Computed values

DFT-r2SCAN run on ZrCrGaC in P3m1 finished: formation energy per atom = -0.43 eV/atom
rVV10 run on C6N4 in P-43m finished: calculated Eg (direct) = 4.090 eV
DFT-r2SCAN run on Pb5STe4 in R-3m, +2.25% biaxial strain in the (11-20) plane finished: c = 56.80 Å, calculated density = 7.703 g/cm^3, average nearest-neighbor distance = 3.190 Å, shortest center-to-vertex distance in the S coordination polyhedron = 3.028 Å, distance from S to its farthest first-shell neighbor = 3.194 Å, lattice strain perpendicular to the (11-20) planes = -1.610 %
MS0 run on YLaSbP in R3m, #160 finished: cell volume per atom = 28.5 A^3/atom
DFT-PBEsol run on ordered SrTe0.25Se0.75 in Imma, #74 finished: electron effective mass m* = 0.36 m₀
DFT-PBEsol run on Rh4NiCu in P3m1, -1.6% uniaxial strain along [0001] finished: calculated bandgap = 0.00 eV
DFT-PBEsol run on Ho2CN2O2 in P-3m1 finished: cell volume per atom = 13.6 A^3/atom
DFT-r2SCAN run on AlRh3 in Pmmn, #59 finished: formation energy per atom = -0.49 eV/atom